Computed values

When an isolated slab with 4 metal-atom layers built from bulk ferroelectric Pca21 ZrO₂ in the (010) orientation (polar axis c, with 2 H2O taken up on each face per 27 Å² cell) is calculated with LDA on r2SCAN+rVV10 geometries (remark: not checked against measurements), the energy of the crystal that it was cut from relative to the bulk monoclinic (P21/c) phase is 40.1 meV per cation.